DFT results

Cu2HgGeS2Se2 (C2, No. 5), Cl atom occupying a Se lattice site (Cl_Se), 1/8 substitution by DFT-LDA (remark: doubtful: the moment doesn't fit the electron count, so bands are partly filled on this k-mesh) -> cell spin magnetic moment 0.744 μB, highest spin moment of any atom 0.200 μB
21R-silicon carbide, Se atom occupying a Si lattice site (Se_Si) (site 1 of 7), doped with 14.3% selenium by HSE06 hybrid DFT (remark: doubtful) -> cell spin magnetic moment 0.430 μB, highest spin moment of any atom 0.382 μB
Sc2S3 (Fddd), Bi substituting for S (site 1 of 2), 1 in 24 by r2SCAN meta-GGA -> cell spin magnetic moment 1 μB, highest spin moment of any atom 0.352 μB
InGa3Al2N6 (P31m, No. 157), C atom occupying a N lattice site (C_N) (next to 1 Al and 3 Ga), 1/18 substitution by PBEsol+SOC (remark: doubtful: the moment doesn't fit the electron count, so bands are partly filled on this k-mesh) -> cell spin magnetic moment 0.852 μB, highest spin moment of any atom 0.179 μB, largest single-atom μ_orb (magnitude) 0.002 μB